Crystal, Space group, System, Method, Remark, r²SCAN co-adsorption energy of adjacent H₂O fragments [eV]
Cu₄₈TcGe₇(001) surface, Pmm2, -, r2SCAN, "on the TcCu4Ge2 side of (001), O next to Tc, H to Cu and Tc", -0.36
Sn₂Zn₇MgPb₂O₈(001) surface, P1, -, r2SCAN, "on the MgO side of (001), O next to Mg, H to O", -0.92
Ni12Pd4B, Im-3m, (111) surface, r2SCAN, "on the B side of (111), O next to B, H to Ni", -2.46
Hg₂Cs(101) surface, Imma, -, r2SCAN, "on (101), next to Cs and Hg", 0.19
Zn₃Pt₁₂Ca(111) surface, Im3̄m, -, r2SCAN, "on (111), O next to Ca and Pt, H to Pt", -0.68
Mg₃Y₆O₂N₂Se₆F₂(12̄2) surface, P1̄, -, r2SCAN, "on (1−22), O next to Y, H to N", -1.89
Nb₂BC(010) surface, Cmcm, -, r2SCAN, "on the Nb side of (010), next to Nb", -3.04
ordered TiSe₁.₅S₀.₅(011̄2) surface, R3̄m, -, r2SCAN, "on the TiSeS side of (01−12), O next to Ti, H to S", -0.64
Nb₄HfC₅(001) surface, I4/mmm, -, r2SCAN, "on (001), O next to Nb, H to C", -0.47
AuWTa₂(001) surface, P4/mmm, -, r2SCAN, "on the Ta side of (001), O next to Ta, H to Ta and W", -2.37
Al₂FeB₂(201) surface, P4/mbm, -, r2SCAN, "on (201), O next to Al and Fe, H to B", -1.68
MgRuRhIrGeSi, Pnma, (001) surface, r2SCAN, "on (001), O next to Mg and Rh, H to Ir", -0.99
Ni2Zn3Si, Fd-3m, (100) surface, r2SCAN, "on the Ni2Zn side of (100), next to Ni and Zn", -0.81
Ti₄Mg₃N₂(0001) surface, P6₃/mmc, -, r2SCAN, "on (0001), next to Mg", -2.58
Hg₂Zr₃N₂(0001) surface, R3̄m, -, r2SCAN, "on (0001), next to Hg", 0.58
Ru₇W(0001) surface, P6̄m2, -, r2SCAN, "on the WRu3 side of (0001), O next to W, H to Ru", -1.49
ordered W₀.₈₇₅Mo₀.₁₂₅(110) surface, Im3̄m, -, r2SCAN, "on the W3Mo side of (110), O next to Mo and W, H to W", -2.00
Ruddlesden–Popper Ir₂Sr₃O₇(100) surface, C2/c, -, r2SCAN, "on (100), O next to Sr, H to O", -1.03
Ag₂Ti₃N₂(0001) surface, R3̄m, -, r2SCAN, "on (0001), O next to Ag, H to Ag and Ti", 0.40
Ni₇Ge₃(010) surface, Cmmm, -, r2SCAN, "on (010), O next to Ge and Ni, H to Ni", -0.36
Hf5N6, P-3m1, (0001) surface, r2SCAN, "on (0001), O next to Hf, H to N", -1.41
Ni₂Ge (dinickel germanide), P4/nmm, (111) surface plane, r2SCAN, "on (111), O next to Ge and Ni, H to Ni", -0.05
Zr₁₇N₁₈(0001) surface, R3̄m, -, r2SCAN, "on (0001), O next to Zr, H to N", -1.54
IrRhB₂(001) surface, C2/m, -, r2SCAN, "on (001), O next to B, H to Rh", -1.40